Computed values

At the DFT-LDA level, the (100) facet of Pd2UGe2 (I4/mmm, #139) (d_slab = 8.2 Å) (remark: not the ground state) shows a net magnetization of 0.5 μB/atom.
At the DFT-LDA level, MgZn6O7 (Imm2) shows a theoretical maximum gap around the Fermi energy of 0.901 eV and a theoretical energy of the lowest unoccupied state relative to the highest occupied state of 0.901 eV.